First-principles data

| compound | symmetry | system | method | remark | result | observed |
|---|---|---|---|---|---|---|
| AuNi2InSn4 | P-3m1, trigonal | - | PBEsol+DMFT | - | largest lasting moment of a d shell in the paramagnet 0.034 μB; largest instantaneous moment of a d shell 0.945 μB; mass enhancement of the quasiparticles 1.093 | - |
| SnCd2STe2 | C2/m, monoclinic | - | MS0 | doubtful: it includes the strain energy of another functional's geometry | energy of formation -0.30 eV per atom | - |
| C9H9ClO3 | P21, monoclinic | pressurized to 1.5 GPa | r2SCAN+D3(BJ) | doubtful: two programs disagree under rVV10 | hole mass (harmonic mean over directions) 2.094 m_e | - |
| LaLuO3 | Pnma | -3.6% biaxial strain in the (100) plane | r2SCAN | - | volume 14.1 Å³ per atom | - |
| P | Pa-3 | - | v2-sregTM | - | onset of strong absorption (10 per μm) 2.456 eV; reflectance at 589 nm 24.35 %; refractive index at 589 nm 2.933; extinction coefficient at 589 nm 0.204; refractive index at 193 nm 2.111; extinction coefficient at 193 nm 0.001 | P (yellow, I-43m): refractive index = 2.1168 |
| InGa2TeSe2 | - | two-dimensional structure, εyy = +3%, other strain components zero, y in-plane and ⊥ shortest lattice vector | PBEsol | - | hole mass (harmonic mean over directions) 0.227 m_e; energy relative to the unstrained cell 5.091 meV/atom; uniaxial stress, positive in tension 1.682 N/m | - |
| PdAu2Al4 | R-3m, rhombohedral | - | PBEsol | - | energy of formation -0.45 eV per atom | - |
| VTi2Si3C6 | P3m1, trigonal | pressurized to 4 GPa | WC | - | density of states within about 0.4 eV of the Fermi level 0.302 states/eV per atom | - |
| TiCu2 | Cmcm | -0.75% uniaxial strain along [001] | PBEsol | - | volume 12.8 Å³ per atom | - |
| IrGa | Pnma, orthorhombic | - | PBEsol | - | density of states within about 0.2 eV of the Fermi level 0.482 states/eV per atom | - |
| K5CuP2 | R-3m, rhombohedral | - | HSE06 | - | calculated band gap 1.64 eV | - |
| Ti2NbMn3 | P4/mmm, tetragonal | -2.25% strain along [001], no Poisson relaxation | r2SCAN | - | energy relative to the unstrained cell 8.505 meV/atom; uniaxial stress, positive in tension -8.960 GPa | - |